DFT results

| formula | symmetry | system | functional | remark | result |
|---|---|---|---|---|---|
| B-Ta$_{2}$O$_{5}$ | - | niobium substituting for tantalum (NbTa) | r²SCAN | - | number of unpaired electrons in the 0 charge state 0.0; number of unpaired electrons in the -1 charge state 1; Nb local moment for q = -1 (PAW sphere) 0.44 μB |
| freestanding Ga$_{2}$O$_{3}$ membrane with ($\bar{2}$01) faces and 6 cation layers, taken from the β polymorph (C2/m) | - | indexed on a 12.2 × 3.0 × 5.8 Å cell, 2×1 cell, with 1 × (O replaced by 2 F) on each face per 45 Å² cell | one-shot HSE06 on r2SCAN+rVV10 orbitals and geometries | this method missed its lab check; the k-mesh can miss a band edge | ionization energy (IE) from the bulk VBM to the mean vacuum level of the two faces 10.41 eV |
| gas-phase EI fragmentation MnS$_{2}$ + e⁻ → [MnS]⁺ + S + 2e⁻ | - | - | B2GP-PLYP-D3(BJ)//ωB97X-D3(BJ) | not checked against measurements | thermochemical onset at 0 K 10.80 eV |
| ZrO$_{2}$:C (Pca2₁, C on 3.12% of cation sites) | - | stress-free, one quasi-random Zr31CO64 cell, single domain, axis 1 the long one and 3 along the polarization as counted from fluorite | LDA | not checked against measurements | elastic stiffness coefficient c11 (Voigt notation) 381 GPa; elastic stiffness coefficient c22 (Voigt notation) 374 GPa; elastic stiffness coefficient c33 (Voigt notation) 372 GPa; elastic stiffness coefficient c23 (Voigt notation) 131 GPa; elastic stiffness coefficient c13 (Voigt notation) 128 GPa; elastic stiffness coefficient c12 (Voigt notation) 154 GPa |
| the reaction HI* → H* + I* on Rh(111) precovered with 6.0 I per nm² | - | 1.01 nm² cell | RPBE//rev-vdW-DF2 | the saddle is mainly another motion than the bond's breaking | E$_{a}$ of the reverse step, with the products adsorbed apart as the reference 1.09 eV |
| InGaZnO$_{4}$ | P2/m | aluminum-nitrogen pair (AlGa–NO), Ga and Zn ordered in rows, charge +2, spin 1/2, on the O site with 2 Ga and 2 Zn at a mean 1.99 Å, about Cs symmetry, nucleus: Ga with 5 O at 1.87 to 2.17 Å, 4.23 Å from the atom with the most spin, mean of 2 alike | DD-PBE0 on HSE06 geometries | - | C$_{Q}$(⁶⁹Ga) -10.2 MHz; N↑ − N↓ in the atom's Voronoi cell 0.000 electrons |
| 5-layer stack of GaSe in AbbA BccB AbbA BccB AbbA stacking | - | sites lettered from the bottom, anions in capitals | optB86b-vdW | not checked against measurements | mean on-site electrostatic potential of layer 2 with respect to that of layer 1 (layers labeled from the bottom) -13.6 mV; mean on-site electrostatic potential of layer 3 with respect to that of layer 2 (layers labeled from the bottom) 26.2 mV; mean on-site electrostatic potential of layer 4 with respect to that of layer 3 (layers labeled from the bottom) -26.2 mV; mean on-site electrostatic potential of layer 5 with respect to that of layer 4 (layers labeled from the bottom) 13.6 mV |
| gaseous Ti(NEtMe)2 | - | name: bis(ethylmethylamido)titanium | ωB97X-D3(BJ) | - | net atomic charge of titanium in the Hirshfeld scheme 0.32 e; Hirshfeld charge on each ethylmethylamido ligand -0.16 e; Hirshfeld N$_{α}$ − N$_{β}$ for the Ti atom 1.88; Hirshfeld spin population on each ethylmethylamido ligand 0.07 |
| bixbyite In$_{2}$O$_{3}$ | - | vacancy-hydrogen pair (Vac$_\text{O}$–H$_\text{i}$), charge +1, atom: In with 5 O at 2.10 to 2.18 Å, 2.4 Å from the defect | r²SCAN | the H fills the vacancy | net Bader charge on In in the ground state 1.87 e; Δq$_{Bader}$(In) relative to the pristine bulk -0.06 e |
| dissociative electron attachment to gas-phase SiF(NH$_{2}$) yielding Si(NH$_{2}$)⁻ + F | - | - | B2GP-PLYP-D3(BJ)//ωB97X-D3(BJ) | not checked against measurements; a ground state's spin is unsure | thermochemical onset at 0 K 6.32 eV |
| adsorbed methanol on the bare (0001) surface of titanium | - | coverage 0.84 per nm², intact | vdW-DF2 | at best metastable, as a reacted form is lower in r2SCAN+rVV10 | length of the shortest adsorbate-to-surface O-Ti bond 2.38 Å |
| XeF$_{2}$ on an AlN(0001) slab with NH$_{2}$ on three out of four top Al atoms and NH$_{3}$ on the others | - | coverage 1.00 per nm², reacted: split into Xe (unbound), F (unbound) and F (on Al), 2 Xe-F bonds opened | r2SCAN+rVV10 | not checked against measurements; the slab has an unscreened polarization field; other products may be lower | energy of reactive adsorption from the gas phase, negative for exothermic adsorption -4.42 eV |
| amorphous InGaZnO_x (In/Ga/Zn molar ratio 2/1/1) | - | O atom (bonded to 1 In and 2 Ga; 3.35 Å from the defect) at interstitial H (charge +1; as a hydroxyl; nearest metals Ga at 2.4 Å, In at 2.7 Å, In at 2.8 Å, Ga at 2.9 Å and Zn at 3.0 Å) | r²SCAN | such values missed their lab check; a learned potential made the glass | C_Q(¹⁷O) 6.11 MHz; quadrupolar asymmetry parameter η$_{Q}$ 0.54 |
| diamond cubic Si | Fd-3m | Ga on Si's site next to interstitial Fe, charge 0, spin 3/2, about C3v symmetry, nucleus: Si with 4 Si at 2.35 to 2.39 Å and 1 Fe at 2.79 Å, 2.79 Å from the atom with the most spin, mean of 3 alike | r2SCAN on HSE06 geometries | the isotropic part lacks core polarization | ²⁹Si a$_{iso}$ -4.62 MHz; ²⁹Si anisotropic HFCC A$_{aniso}$ (A∥ = A$_{iso}$ + 2A_aniso) 0.97 MHz |
| a-SiO$_{2}$ slab with 4.1 surface OH per nm² | - | reaction O-H* + Ru(acac)3 → O-Ru(acac)2* + Hacac (Ru(acac)3 = tris(acetylacetonato)ruthenium) at a full inhibitor layer of (dimethylamino)trimethylsilane (bound by SiMe3(NMe2) + H* → SiC3H9* + C2H7N; 2.8 per nm²), 1.45 nm² cell, gas at 10 Pa | transition-state theory on optB88-vdW//r2SCAN+rVV10 | not checked against measurements; crowded by its periodic images; from a constrained structure, not a true saddle; one patch of a glass that a learned potential made; the slab has a lower form; with estimated vibrations | Arrhenius activation energy referenced to the adsorbed state at 250 °C 3.83 eV; log10 k$_{fwd}$ (k$_{fwd}$ in s⁻¹, adsorbed reactant) at 250 °C -26.4 |
| 180° DW on (31$\bar{4}$0) in wurtzite-type ZnO | - | an IDB* with a kink every 3½ cells, whose step moves those kinks, at -2% biaxial strain across the polar axis | r2SCAN+rVV10 | - | Zn mean bond length (domain interior) 1.954 Å; mean Zn bond length at the domain wall 1.951 Å; mean Zn bond length at the transition state for domain-wall motion 1.948 Å |
| fluorite-type CoSi2 | Fm-3m | Re on Co's site next to a vacancy of Co, in the lowest form on its migration path | GGA-PBEsol | not checked against measurements | P$_{min}$, lowest principal value of the elastic dipole tensor P$_{ij}$ (P > 0 for expansion) -1.8 eV; intermediate eigenvalue of the elastic dipole tensor (positive for lattice expansion) 4.2 eV; maximum eigenvalue of the elastic dipole tensor P$_{ij}$ (positive = expansive) 7.8 eV |
| Al3Ir | P63/mmc | interstitial Al | r2SCAN + defect scattering theory | not checked against measurements; the lattice has imaginary phonons in one or more functionals; may not be converged with the cell's size; a host atom left its site as it relaxed; may depend on the cell's size; spin-orbit coupling would change it; another form has nearly the same energy | isotropic average of the dilute-limit defect resistivity per at.% 62.3 μΩ cm per at.%; specific residual resistivity along the a axis (dilute limit) 55.9 μΩ cm per at.%; specific residual resistivity along the c axis (dilute limit) 75.2 μΩ cm per at.% |
| hydroxylated monoclinic HfO2(-111), with 2.3 terminal OH and 2.3 bridging OH per nm² | - | Hf atom (in C12H15HfO; bonded to O and 10 C, and to O of the surface) of the adsorbed product of the step O-Hf(MeCp)2(OMe)* + H2O → O-Hf(MeCp)2(OH)* + MeOH (earlier: Hf(MeCp)2Me(OMe) binds at O-H and loses Me as CH4), coverage 0.76 per nm² | r2SCAN ΔSCF on r2SCAN+rVV10 geometries | its lab check passed, but had no case like this; the product may have lower forms; less sure for a transition metal in a compound | Hf 4f7/2 binding energy shift relative to the substrate peak -0.03 eV; initial-state contribution to the substrate-referenced hafnium 4f7/2 binding-energy shift 0.11 eV; relaxation contribution to the Hf 4f7/2 chemical shift with respect to the substrate peak -0.14 eV |
| amorphous WO$_{3}$ with an OH density of 4.1 nm⁻², as a model of native W oxide | - | MoCl5 adsorbed on a full inhibitor layer of butanethiol (bound by BuSH + OH* → C4H9S* + H2O; 4.1 per nm²), 1.46 nm² cell, gas at 10 Pa | transition-state theory on r2SCAN+rVV10 | not checked against measurements; one patch of a glass that a learned potential made; with estimated vibrations | log10 θ$_{mol}$,eq (fractional, non-reactive) at 400 °C -8.5 |
| W (110), bare | - | reaction Hf(NEtMe)4 → C12H31HfN4* + H* (by C-H scission; Hf(NEtMe)4 = tetrakis(ethylmethylamido)hafnium) at a full inhibitor layer of bis(dimethylamino)dimethylsilane (bound by SiMe2(NMe2)2 → SiC4H12N* + C2H6N*; 1.3 per nm²), less one molecule per cell,, 1.48 nm² cell | r2SCAN+rVV10 | - | C–H distance of the forming or breaking bond in the activated complex 1.47 Å; H–W distance of the forming or breaking bond in the activated complex 1.79 Å; C–W distance of the forming or breaking bond in the activated complex 2.39 Å |
| 3C-SiC | - | iridium substituting for carbon (IrC), charge +1, no free-carrier scattering, 1e20 defects/cm³ | HSE06 (partly with r2SCAN force constants) + T-matrix and Boltzmann transport | the same calculation in r2SCAN missed its lab check on dopants that give free carriers; the defect's scattering is probably a little low; from a small supercell, whose images affect the defect strongly | κ$_{ph}$ at 300 K for a 20 nm phonon-boundary scattering length 30.0 W/(m K); κ$_{ph}$ at 300 K for a 100 nm phonon-boundary scattering length 66.8 W/(m K); κ$_{ph}$ at 300 K for a 1000 nm phonon-boundary scattering length 109 W/(m K) |
| gaseous CF3COOH | - | name: trifluoroacetic acid | CCSD(T)//ωB97X-D3(BJ) | the ion is at best metastable | electron affinity E(optimized neutral) − E(optimized anion) -0.07 eV |
| pristine TiN(100) | - | reaction Ru(tmm)(CO)3 → Ru(tmm)(CO)2* + CO* (Ru(tmm)(CO)3 = tricarbonyl(trimethylenemethane)ruthenium) at a full inhibitor layer of trichloro(propyl)silane (bound by Si(nPr)Cl3 → SiC3H7Cl2* + Cl*; 1.7 per nm²), less one molecule per cell,, 1.78 nm² cell, gas at 10 Pa | transition-state theory on optB88-vdW//r2SCAN+rVV10 | not checked against measurements; from a constrained structure, not a true saddle; its electronic state is in doubt; with estimated vibrations | Arrhenius activation energy referenced to the adsorbed state at 250 °C 1.01 eV; log10 k$_{fwd}$ (k$_{fwd}$ in s⁻¹, adsorbed reactant) at 250 °C 3.4; base-10 logarithm of the reverse rate coefficient in s⁻¹ at 250 °C 5.8; log10 of the one-way (forward) rate per site in s⁻¹ at 250 °C, with no reverse reaction 0.9 |
| amorphous In-Ga-Zn oxide (In:Ga:Zn = 2:2:1) | - | O atom (bonded to 2 In and 1 Ga at 1.83 to 2.21 Å), defect-free, quenched sample 2 | LAK on r2SCAN geometries | such values missed their lab check; a learned potential made the glass | C_Q(¹⁷O) 5.13 MHz |
| polar orthorhombic phase (Pca21) of bulk Hf$_{0.5}$Zr$_{0.5}$O$_{2}$ | - | ordered alloy, stress-free | r2SCAN+rVV10 | not checked against measurements | spontaneous polarization normal to (111) (counted from cubic fluorite) 31.9 μC/cm² |
| β-Si$_{3}$N$_{4}$ | - | scandium substituting for silicon (ScSi), charge -1 | HSE | its small supercell probably lowers the symmetry | nearest-neighbor Sc–N distance (3 N atoms) 1.98 Å; Sc–N stretching force constant for the 3 nearest N neighbors 14.2 eV/Å²; interatomic distance r(Sc–N) to the 4th closest N atom 2.00 Å; spring constant along the line from scandium to the 4th closest nitrogen atom 12.7 eV/Å² |
| the third transition state in the aqueous cleavage of the Si-C bond of Si(NH2)3-CH2SiH3 (a cluster model of SiCN) by acid hydrolysis with H3O⁺ | - | 3 further explicit waters, etchant at 1 mol/L, associative path; at this point: Si-C breaks and H transfer | B3LYP-D4/C-PCM | - | Si(central)–C(leaving) bond length 2.749 Å; absolute value of the imaginary frequency 774 1/cm |
| Mo (110), bare | - | reaction MoO2Cl2 → MoOCl2* + O* at a full inhibitor layer of aniline (bound by aniline → C6H6N* + ½ H2; 2.6 per nm²), 1.54 nm² cell | r2SCAN+rVV10 | the inhibitors move aside, over an unknown barrier | Bader net atomic charge of the reacting O at the saddle point -1.17 e |
| an O vacancy with added H near the interface of amorphous SiO2 on amorphous InGaZnO4 (model 2) | - | 5.7 Å into the amorphous SiO2 from interface 2 | HSE | one site in one model; one charge is only metastable; this method missed its lab check | E(+1/0) − E$_{V}$, with E$_{V}$ of amorphous InGaZnO$_{4}$ 3.85 eV; E(+1/-1) − E$_{V}$, with E$_{V}$ of amorphous InGaZnO$_{4}$ 3.77 eV; E(0/-1) − E$_{V}$, with E$_{V}$ of amorphous InGaZnO$_{4}$ 3.69 eV |
| monoclinic ZrO$_{2}$ | P2$_{1}$/c | chromium substituting for zirconium (CrZr), net spin 0 μB at charge +2 and 1 μB at charge +1 | HISS | the same atoms are lower as another defect; the spin is unsure; a lower electronic state was found; such values missed their lab check | photon energy of vertical emission on electron capture at charge +2, if radiative 4.30 eV |
| pseudomorphic Al$_{0.25}$Ga$_{0.75}$N layer on a GaN(0001) substrate | - | N atom (bonded to 1 H at 1.00 Å and 3 Ga at 1.95 to 1.96 Å; bonded to the added H; 1.2 Å into the GaN from the interface at the N face (000-1) of GaN) at interstitial H (charge +1; 0.2 Å into the GaN from the interface at the N face (000-1) of GaN) in a stack | r2SCAN ΔSCF on HSE06 geometries | atoms' shifts narrowly missed their lab check; one small model of the interface; the alloy is an ordered stand-in | ΔBE(N 1s) vs. the interior average of defect-free GaN 1.21 eV |